## Ti4Y3CaO12 (P1, triclinic)
r2SCAN+U results
electron effective mass mn* (density of states): 2.6 mₑ
CB effective density of states at 300 K: 1.1e+20 cm⁻³
spacing of the two lowest conduction bands in the spin channel of the CBM: 0.10 eV
energy separation to the opposite-spin conduction band minimum: 0.01 eV
hole eff. mass: 6.8 mₑ
valence band DOS mass: 7.5 mₑ

## PuCl3 (P6_3/m, hexagonal)
r2SCAN+U results
mean Bader basin volume V_Bader of Pu: 19.3 Å3
mean Bader basin volume V_Bader of Cl: 26.5 Å3

## Pt3IrBa8 (R-3m, rhombohedral)
r2SCAN+rVV10 results
⟨ε2^inter⟩ (800–2500 nm): 17

## Al6Ga12Rh (P-1, triclinic)
r2SCAN results
mean Bader basin volume V_Bader of Rh: 31.4 Å3
mean Bader basin volume V_Bader of Ga: 19.6 Å3
mean Bader basin volume V_Bader of Al: 11.6 Å3

## ScBaF5 (Immm, orthorhombic)
r2SCAN results
Pugh ratio (K/G): 3.12
compressional wave velocity: 5.00 km s⁻¹
speed of sound (transverse waves): 2.37 km s⁻¹
mean sound velocity vm: 2.66 km s⁻¹
TD: 295 K
amorphous limit of the lattice thermal conductivity: 0.75 W/mK

## NiCuAgF6 (P-31c, trigonal)
r2SCAN+U results
volume per atom: 12.8 Å3/atom

## AlGaAu2La (P4/nmm, tetragonal)
r2SCAN results
mean Bader basin volume V_Bader of La: 22.4 Å3
mean Bader basin volume V_Bader of Au: 28.5 Å3
mean Bader basin volume V_Bader of Ga: 15.7 Å3
mean Bader basin volume V_Bader of Al: 9.0 Å3

## Mg2FeRuGe2 (Ibam)
r2SCAN results
magnitude of the Ge quadrupole coupling constant: 15.4 MHz
highest ν_NQR(Ge): 2.44 MHz